H at an interstitial site next to the O self-interstitial in quartz (SiO<sub>2</sub>) (P3<sub>2</sub>21) (charge +1, atom: O with 1 O at 1.46 Å and 2 Si at 1.75 to 1.76 Å, bonded to the defect's own O) was studied in r2SCAN ΔSCF (remark: such values missed their lab check; less sure, as charge may have moved towards the hole), where its O 1s core-level shift relative to the perfect crystal equals 4.00 eV and its final-state term of the O 1s CLS (referenced to the defect-free bulk) equals -0.75 eV. Within HSE06 ΔSCF on r2SCAN geometries, an O atom (neighbours Ga at 1.83 Å (which has 4 O), Ga at 1.85 Å (4 O), In at 2.32 Å (6 O)) in amorphous indium gallium zinc oxide with an atomic ratio of In:Ga:Zn = 1:2:1 (defect-free, quenched sample 4) (remark: not checked against measurements; a learned potential made the glass) is found to have an O 1s core-level shift (CLS) from the mean O binding energy in the pristine film of 0.24 eV. An O atom (neighbours In at 2.06 Å (which has 5 O), In at 2.11 Å (5 O), In at 2.12 Å (5 O); 2.57 Å from the defect) at an O vacancy holding one H (charge +1; as H on metal; the missing O was bonded to 2 In and 2 Ga; nearest metals Ga at 1.8 Å, Ga at 2.0 Å, In at 2.3 Å, In at 2.4 Å and Ga at 3.4 Å) in amorphous indium gallium zinc oxide with an atomic ratio of In:Ga:Zn = 4:1:1 was studied in HSE06 ΔSCF on r2SCAN geometries (remark: not checked against measurements; a learned potential made the glass; without the cell's charged background, about 0.2 eV higher per unit of positive charge), where its O 1s core-level shift (CLS) from the mean O binding energy in the pristine film equals 0.13 eV. Within PBEsol ΔSCF on HSE06 geometries, an O atom (bonded to 3 Al at 1.75 to 1.98 Å; 4.5 Å from the defect's centre; 1.9 Å into the amorphous Al2O3 from the interface) at an O vacancy (charge 0; 0.6 Å into the amorphous ZrO2 from the interface) in a stack of amorphous ZrO2 on amorphous Al2O3 (remark: atoms' shifts narrowly missed their lab check; one small model of the interface) is found to have a change in the same atom's O 1s binding energy on introducing the defect of -0.02 eV, an O 1s initial-state shift referenced to the same atom without the defect of 0.00 eV and a final-state (screening) contribution to the O 1s binding energy shift relative to the same atom in the defect-free structure of -0.02 eV. An O atom (bonded to 2 Si at 1.64 to 1.67 Å with an angle of 136°; 1.0 Å into the amorphous SiO2 from the interface at the Si face (0001) of 4H-SiC) in a stack of 4H-SiC/SiO<sub>2</sub> heterostructure formed on the polar faces (model no. 4) was studied in r2SCAN ΔSCF on HSE06 geometries (remark: atoms' shifts narrowly missed their lab check; one small model of the interface), where its O 1s core-electron binding energy shift (ΔCEBE), with the a-SiO<sub>2</sub> interior average set to zero equals -0.72 eV. The O atom (of those within 4 Å) whose 1s level changes most at an O vacancy holding one H (charge +1) in amorphous Ga-Zn oxide (Ga:Zn = 5:1) was studied in LAK ΔSCF on r2SCAN geometries (remark: not checked against measurements; a learned potential made the glass; without the cell's charged background, about 0.2 eV higher per unit of positive charge; some sites include a lasting rearrangement of the glass), where its average O 1s chemical shift from the mean oxygen binding energy in the defect-free film (6 sites) equals 0.02 eV, its O 1s core-level binding energy shift relative to the O average in the defect-free film (minimum over 6 sites) equals -0.81 eV and its maximum ΔE<sub>B</sub>(O 1s) over 6 sites, referenced to the mean for O in the defect-free film equals 1.10 eV. Ni on the In site in bixbyite In<sub>2</sub>O<sub>3</sub> (charge +1, on the In site with 6 O at 2.18 Å, atom: O with 1 Ni at 1.94 Å and 3 In at 2.21 to 2.27 Å, 1.9 Å from the defect) was studied in r2SCAN ΔSCF (remark: such values missed their lab check), where its O 1s core-level shift relative to the perfect crystal equals 0.32 eV, its initial-state term of ΔE<sub>B</sub>(O 1s) (defective minus perfect crystal) equals 0.81 eV and its final-state term of the O 1s CLS (referenced to the defect-free bulk) equals -0.49 eV. An O atom (of a hydroxyl; neighbours Ga at 2.02 Å (which has 5 O), In at 2.28 Å (6 O), In at 2.33 Å (5 O); H at 0.983 Å; 0.98 Å from the defect) at interstitial H (charge +1; as a hydroxyl; nearest metals In at 2.5 Å, In at 2.7 Å, In at 2.7 Å, Ga at 2.7 Å and Ga at 2.8 Å) in amorphous InGaZnO<sub>4</sub> was studied in HSE06 ΔSCF on r2SCAN geometries (remark: a learned potential made the glass; without the cell's charged background, about 0.2 eV higher per unit of positive charge), where its O 1s core-level shift (CLS) from the mean O binding energy in the pristine film equals 1.60 eV.